pseudo-hollandite RbCr₅Se₈
functional: DFT-r2SCAN
Rb-projected mean phonon frequency: 58 1/cm
Cr-projected mean phonon frequency: 217 1/cm
Se-projected mean phonon frequency: 152 1/cm

γ-TeO2 (P212121), at 300 K
functional: DFT-r2SCAN
median mean free path of heat-carrying phonons: 23 nm
thermal-conductivity-weighted median phonon group velocity: 2.1 km s⁻¹
median phonon scattering time for heat-carrying modes: 11 ps

ZnIn₄P₄S (R3m), T = 600 K
functional: r²SCAN+rVV10
lattice heat conductivity: 5.1 W/mK
lattice contribution to thermal conductivity in the isotopically pure limit: 5.1 W/mK
phonon thermal conductivity for a grain size of 100 nm: 2.9 W/mK
lattice thermal diffusivity (D_lat): 3.1 mm²/s
constant-volume volumetric heat capacity ρc_v: 1.65 MJ/(m³ K)
heat-capacity-weighted mean anharmonic linewidth relative to frequency (%): 3.5

Ba₄Bi₂O (P2₁/m), free carriers (electrons)
functional: r²SCAN with spin–orbit coupling
remark: The undoped crystal's own electrons and holes change the coefficient by 10 μV/K or more up to 10¹⁹ per cm³ at 900 K, and the second set's often at heavier doping and lower temperature too. Those values hang on the gap, and on giving electrons and holes the same relaxation time. r2SCAN usually makes a gap too narrow. HSE06 gives these bands a gap of 0.61 eV
peak thermoelectric power factor per relaxation time at 300 K: 4.7 ×10¹⁰ W/(m K² s)
peak thermoelectric power factor per relaxation time at 600 K: 11 ×10¹⁰ W/(m K² s)
peak thermoelectric power factor per relaxation time at 900 K: 16 ×10¹⁰ W/(m K² s)